DFT results

- Pt2In3 in P-3m1, #164: DFT (r2SCAN) share of sunlight that a flat surface absorbs 43 %, plasmonic quality −ε1/ε2 at 633 nm 0.00, reflectance at 633 nm 55 %, transmittance of daylight through a film 10 nm thick 20 %, contrast of the reflectance between polarisations at 633 nm 5 points, ratio of the second-greatest to the greatest of the three principal plasma energies 1
- AuO2 in P4_2/mnm, #136: DFT (r2SCAN) share of sunlight that a flat surface absorbs 48 %, transmittance of daylight through a film 200 nm thick 0.0 %
- Heusler LiPd2Ga: DFT (r2SCAN) share of sunlight that a flat surface absorbs 29 %, plasmonic quality −ε1/ε2 at 633 nm 0.93, reflectance at 633 nm 66 %, transmittance of daylight through a film 10 nm thick 42 %, contrast of the reflectance between polarisations at 633 nm 0 points, ratio of the second-greatest to the greatest of the three principal plasma energies 1
- ThCoGa in P-62m, #189: DFT (r2SCAN) share of sunlight that a flat surface absorbs 40 %, plasmonic quality −ε1/ε2 at 250 nm 0.42, reflectance at 250 nm 54 %, transmittance of daylight through a film 10 nm thick 19 %
- Ca2AuIn in P4/mmm, #123: DFT (r2SCAN) share of sunlight that a flat surface absorbs 30 %, plasmonic quality −ε1/ε2 at 555 nm 1.18, reflectance at 555 nm 66 %, transmittance of daylight through a film 10 nm thick 50 %, contrast of the reflectance between polarisations at 555 nm 11 points
- LuRh6SiAs3 in P-6m2, #187: DFT (r2SCAN) share of sunlight that a flat surface absorbs 48 %, plasmonic quality −ε1/ε2 at 633 nm 0.00, reflectance at 633 nm 51 %, transmittance of daylight through a film 10 nm thick 21 %
- Sr2Pt2Cd in Immm: DFT (r2SCAN) share of sunlight that a flat surface absorbs 47 %, plasmonic quality −ε1/ε2 at 633 nm 0.06, reflectance at 633 nm 42 %, transmittance of daylight through a film 10 nm thick 38 %, contrast of the reflectance between polarisations at 633 nm 28 points, mean ε2 of the transitions between bands from 800 to 2500 nm 18.5
- CaMg6ZrB4 in P3m1, #156: DFT (r2SCAN) share of sunlight that a flat surface absorbs 22 %, plasmonic quality −ε1/ε2 at 800 nm 1.36, reflectance at 800 nm 82 %, transmittance of daylight through a film 10 nm thick 28 %, contrast of the reflectance between polarisations at 800 nm 8 points
- Ba2Rh3Ir in R-3m, #166: DFT (r2SCAN) share of sunlight that a flat surface absorbs 39 %, plasmonic quality −ε1/ε2 at 633 nm 0.29, reflectance at 633 nm 61 %, transmittance of daylight through a film 10 nm thick 26 %, contrast of the reflectance between polarisations at 633 nm 10 points, mean ε2 of the transitions between bands from 800 to 2500 nm 45.1
- V-phase Sc2AlSi2: DFT (r2SCAN) share of sunlight that a flat surface absorbs 47 %, plasmonic quality −ε1/ε2 at 633 nm 0.00, reflectance at 633 nm 50 %, contrast of the reflectance between polarisations at 633 nm 5 points, ratio of the second-greatest to the greatest of the three principal plasma energies 0.97
- Ti6Cu8Be15 in Fm-3m, #225: DFT (r2SCAN) share of sunlight that a flat surface absorbs 39 %, plasmonic quality −ε1/ε2 at 633 nm 0.36, reflectance at 633 nm 61 %, transmittance of daylight through a film 10 nm thick 24 %, contrast of the reflectance between polarisations at 633 nm 0 points, ratio of the second-greatest to the greatest of the three principal plasma energies 1
- Sr3TlN in Pm-3m, #221: DFT (r2SCAN) share of sunlight that a flat surface absorbs 66 %, plasmonic quality −ε1/ε2 at 633 nm 0.00, reflectance at 633 nm 25 %
- SrSbSeF in C2/m, #12, wavelength: 1042, thickness: 10: DFT (r2SCAN) share of sunlight that a flat surface absorbs 50 %, transmittance of daylight through a film 10 nm thick 78 %, width of the hyperbolic range of photon energy 1.01 eV, contrast of the reflectance between polarisations at 1042 nm 69 points
- Y2Pt2In in P4/mbm, #127: DFT (r2SCAN) share of sunlight that a flat surface absorbs 40 %, plasmonic quality −ε1/ε2 at 633 nm 0.03, reflectance at 633 nm 52 %, transmittance of daylight through a film 10 nm thick 28 %
- PtBi2 in Fm-3m, #225: r2SCAN+rVV10 share of sunlight that a flat surface absorbs 35 %
- TaFeP in Pnma, #62: DFT (r2SCAN) share of sunlight that a flat surface absorbs 44 %, plasmonic quality −ε1/ε2 at 633 nm 0.00, reflectance at 633 nm 57 %, transmittance of daylight through a film 10 nm thick 17 %, contrast of the reflectance between polarisations at 633 nm 7 points
- LuMgPd2 in P6_3/mmc, #194: DFT (r2SCAN) share of sunlight that a flat surface absorbs 34 %, plasmonic quality −ε1/ε2 at 633 nm 1.22, reflectance at 633 nm 66 %, transmittance of daylight through a film 10 nm thick 54 %, contrast of the reflectance between polarisations at 633 nm 24 points, mean ε2 of the transitions between bands from 800 to 2500 nm 41.4
- Zr2S in P6_3/mmc, #194: r2SCAN+rVV10 share of sunlight that a flat surface absorbs 46 %, plasmonic quality −ε1/ε2 at 633 nm 0.09, reflectance at 633 nm 54 %, transmittance of daylight through a film 10 nm thick 29 %, contrast of the reflectance between polarisations at 633 nm 11 points
- CaAs in P-62m, #189, wavelength: 633, thickness: 10: DFT-PBEsol share of sunlight that a flat surface absorbs 62 %, transmittance of daylight through a film 10 nm thick 36 %, width of the hyperbolic range of photon energy 0.00 eV, contrast of the reflectance between polarisations at 633 nm 42 points
- Lu3CuC4 in Immm, #71: DFT (r2SCAN) share of sunlight that a flat surface absorbs 52 %, plasmonic quality −ε1/ε2 at 633 nm 0.00, reflectance at 633 nm 44 %, share of daylight that a film 10 nm thick passes 42 %
- HfMoTe in P4/nmm, #129: r2SCAN+rVV10 share of sunlight that a flat surface absorbs 49 %, plasmonic quality −ε1/ε2 at 1064 nm 0.00, reflectance at 1064 nm 54 %, transmittance of daylight through a film 10 nm thick 24 %, contrast of the reflectance between polarisations at 1064 nm 16 points
- BaSb3 in C2/m: r2SCAN+rVV10 share of sunlight that a flat surface absorbs 57 %, plasmonic quality −ε1/ε2 at 633 nm 0.00, reflectance at 633 nm 45 %, transmittance of daylight through a film 10 nm thick 23 %, contrast of the reflectance between polarisations at 633 nm 11 points, ratio of the second-greatest to the greatest of the three principal plasma energies 0.67
- Pt2Si in I4/mmm: DFT (r2SCAN) share of sunlight that a flat surface absorbs 33 %, plasmonic quality −ε1/ε2 at 633 nm 0.36, reflectance at 633 nm 64 %, transmittance of daylight through a film 10 nm thick 27 %, contrast of the reflectance between polarisations at 633 nm 21 points, mean ε2 of the transitions between bands from 800 to 2500 nm 14.8
- ScRh4Ir in C2/m, #12: DFT (r2SCAN) share of sunlight that a flat surface absorbs 25 %, plasmonic quality −ε1/ε2 at 633 nm 0.76, reflectance at 633 nm 76 %, transmittance of daylight through a film 10 nm thick 14 %, contrast of the reflectance between polarisations at 633 nm 4 points, mean ε2 of the transitions between bands from 800 to 2500 nm 84.1
- ZrTe3 in P2_1/m, #11: r2SCAN+rVV10 share of sunlight that a flat surface absorbs 57 %, plasmonic quality −ε1/ε2 at 1550 nm 0.05, reflectance at 1550 nm 43 %, contrast of the reflectance between polarisations at 1550 nm 52 points
- CdSb7As in P3m1, #156: r2SCAN+rVV10 share of sunlight that a flat surface absorbs 24 %, plasmonic quality −ε1/ε2 at 633 nm 0.44, reflectance at 633 nm 72 %, transmittance of daylight through a film 10 nm thick 11 %, contrast of the reflectance between polarisations at 633 nm 11 points, mean ε2 of the transitions between bands from 800 to 2500 nm 95.9
- Mg2Ag2Al in I4mm, #107: DFT (r2SCAN) share of sunlight that a flat surface absorbs 24 %, plasmonic quality −ε1/ε2 at 350 nm 1.97, reflectance at 350 nm 78 %, transmittance of daylight through a film 10 nm thick 17 %, contrast of the reflectance between polarisations at 350 nm 3 points, ratio of the second-greatest to the greatest of the three principal plasma energies 1
- LiTaNbS4 in P2/m, #10, wavelength: 633, thickness: 10: DFT (r2SCAN) share of sunlight that a flat surface absorbs 52 %, transmittance of daylight through a film 10 nm thick 76 %, width of the hyperbolic range of photon energy 1.14 eV, contrast of the reflectance between polarisations at 633 nm 49 points
- Zr2CCl2 in P-3m1, #164: r2SCAN+rVV10 share of sunlight that a flat surface absorbs 51 %, plasmonic quality −ε1/ε2 at 633 nm 0.00, reflectance at 633 nm 54 %
- InSb-I, wavelength: 250, thickness: 10: DFT-PBEsol share of sunlight that a flat surface absorbs 56 %, transmittance of daylight through a film 10 nm thick 33 %, width of the hyperbolic range of photon energy 0.00 eV, contrast of the reflectance between polarisations at 250 nm 0 points
- SrAl4 in I4/mmm, #139: DFT (r2SCAN) share of sunlight that a flat surface absorbs 40 %, plasmonic quality −ε1/ε2 at 350 nm 1.10, reflectance at 350 nm 72 %, transmittance of daylight through a film 10 nm thick 13 %, contrast of the reflectance between polarisations at 350 nm 6 points
- Sr4Mg3Hg in Im-3m, #229: DFT (r2SCAN) share of sunlight that a flat surface absorbs 34 %, plasmonic quality −ε1/ε2 at 555 nm 0.47, reflectance at 555 nm 58 %, transmittance of daylight through a film 10 nm thick 37 %, contrast of the reflectance between polarisations at 555 nm 0 points